DFT results

Calculations on an H atom (neighbours In at 1.82 Å (which has 4 O), In at 1.96 Å (5 O); nearest O at 2.52 and 2.53 Å) at interstitial H (charge -1; as H on metal; nearest metals In at 1.8 Å, In at 2.0 Å, Ga at 2.7 Å, Zn at 2.7 Å and Zn at 3.0 Å) in amorphous-phase InGaZnO₄ with HSE06 on r2SCAN geometries (remark: such values missed their lab check, which had only other elements; a learned potential made the glass; usually not the lowest form at this charge; includes a lasting rearrangement of the glass) yield a ²H quadrupole coupling constant C_Q of 0.062 MHz and an electric field gradient asymmetry parameter of 0.25. With optB88-vdW//r2SCAN+rVV10, we obtain for the reaction C4H12NSi* + H2O → C4H13NOSi + H* at a full inhibitor layer of bis(dimethylamino)dimethylsilane (bound by SiMe2(NMe2)2 + H* → SiC4H12N* + C2H7N; 3.1 per nm²) on a-Ta₂O₅ (4.7 OH/nm²) (1.27 nm² supercell) (remark: r2SCAN+rVV10 missed its lab check on layers' densities and losses; a higher saddle may lie on the way; one patch of a glass that a learned potential made; the slab has a lower form) a reaction barrier from the adsorbed state of 1.62 eV and an ETS relative to the separated reactants of 0.97 eV. Calculations on gaseous B(OMe)2⁺ (singlet, cation of: dimethoxoboron) with ωB97X-D3(BJ) yield a Hirshfeld charge on B of 0.60 e and a Hirshfeld partial charge of each methoxide ligand of 0.20 e. Calculations on the reaction Hf(MeCp)2Me(OMe) → C14H19HfO* + H* (by C-H scission; Hf(MeCp)2Me(OMe) = methoxo(methyl)bis(methylcyclopentadienyl)hafnium) at a full inhibitor layer of aniline (bound by aniline → C6H6N* + ½ H2; 2.0 per nm²) on bare W(110) (1.48 nm² cell) with r2SCAN+rVV10 yield a Bader charge on the reacting W atom in the transition state of 0.34 e, a Bader charge on the reacting C atom in the transition state of -0.79 e and a Bader charge on the reacting H atom in the transition state of -0.17 e.